{"compound": "BaHfN2", "space_group": "P4/nmm", "system": "temperature: 300 K", "method": "r2SCAN", "phonon frequency at which cumulative κ_lat reaches 50% of the total [cm⁻¹]": 72, "phonon frequency at which cumulative κ_lat reaches 90% of the total [cm⁻¹]": 391}
{"compound": "ScGa2AlO6", "space_group": "C2/c", "system": "temperature: 600 K", "method": "r2SCAN", "phonon frequency at which cumulative κ_lat reaches 50% of the total [cm⁻¹]": 77, "phonon frequency at which cumulative κ_lat reaches 90% of the total [cm⁻¹]": 238}
{"compound": "CaYBiSe4", "space_group": "P2/m", "system": "temperature: 600 K", "method": "r2SCAN+rVV10", "phonon frequency at which cumulative κ_lat reaches 50% of the total [cm⁻¹]": 43, "phonon frequency at which cumulative κ_lat reaches 90% of the total [cm⁻¹]": 143}
{"compound": "InAl4Sb5", "space_group": "Imm2", "system": "at 300 K", "method": "r2SCAN+rVV10", "phonon frequency at which cumulative κ_lat reaches 50% of the total [cm⁻¹]": 33, "phonon frequency at which cumulative κ_lat reaches 90% of the total [cm⁻¹]": 89}
{"compound": "MnGa2MoO6", "space_group": "C2/c", "system": "temperature: 300 K", "method": "r2SCAN+U", "phonon frequency at which cumulative κ_lat reaches 50% of the total [cm⁻¹]": 64, "phonon frequency at which cumulative κ_lat reaches 90% of the total [cm⁻¹]": 159}
{"compound": "CsLuS2", "space_group": "R-3m", "system": "at 600 K", "method": "r2SCAN+rVV10", "phonon frequency at which cumulative κ_lat reaches 50% of the total [cm⁻¹]": 48, "phonon frequency at which cumulative κ_lat reaches 90% of the total [cm⁻¹]": 108}
{"compound": "LaHfTaO6", "space_group": "P-31c", "system": "temperature: 300 K", "method": "r2SCAN", "phonon frequency at which cumulative κ_lat reaches 50% of the total [cm⁻¹]": 53, "phonon frequency at which cumulative κ_lat reaches 90% of the total [cm⁻¹]": 157}
{"compound": "Zn2SnSe4", "space_group": "I-42m", "system": "temperature: 300 K", "method": "r2SCAN+rVV10", "phonon frequency at which cumulative κ_lat reaches 50% of the total [cm⁻¹]": 37, "phonon frequency at which cumulative κ_lat reaches 90% of the total [cm⁻¹]": 71}